[HSE06] monoclinic HfO2 [#14], complex of a S substitutional on O and a Zr substitutional on Hf, charge +1, spin 1/2, on the O site with 3 Hf at a mean 2.08 Å, about C1 symmetry (remark: this charge is never the stable one): combined contribution of all hafnium atoms to the net spin magnetisation = 0.00 electrons, combined contribution of all oxygen atoms to the net spin magnetisation = 0.43 electrons, combined contribution of all sulfur atoms to the net spin magnetisation = 0.55 electrons, combined contribution of all zirconium atoms to the net spin magnetisation = 0.02 electrons
[DD-PBE0 on HSE06 geometries] ordered Hf0.5Zr0.5O2 [#7], Zn substitutional on Hf, polar orthorhombic phase, Hf and Zr in alternate (001) planes, charge -1, spin 1/2, about C1 symmetry (remark: this charge is never the stable one): combined contribution of all hafnium atoms to the net spin magnetisation = -0.01 electrons, combined contribution of all oxygen atoms to the net spin magnetisation = 1.03 electrons, combined contribution of all zinc atoms to the net spin magnetisation = 0.00 electrons, combined contribution of all zirconium atoms to the net spin magnetisation = -0.02 electrons
[PBEsol on HSE06 geometries] zircon-type HfO4Si, Ni substitutional on Hf, charge -1, spin 3/2, about Cs symmetry: combined contribution of all hafnium atoms to the net spin magnetisation = 0.01 electrons, combined contribution of all nickel atoms to the net spin magnetisation = 1.95 electrons, combined contribution of all oxygen atoms to the net spin magnetisation = 1.01 electrons, combined contribution of all silicon atoms to the net spin magnetisation = 0.03 electrons